Simulation summary

compound  symmetry  case  theory  largest lasting moment of a d shell in the paramagnet [μB]  largest instantaneous moment of a d shell [μB]  mass enhancement of the quasiparticles
HfCoGe  Pnma, orthorhombic  -1.2% isotropic strain within the (001) plane  PBEsol+DMFT  0.198  1.420  1.272
LaRhNiSnSb  P4/nmm, tetragonal  -1% isotropic strain within the (100) plane  PBEsol+DMFT  0.147  1.175  1.157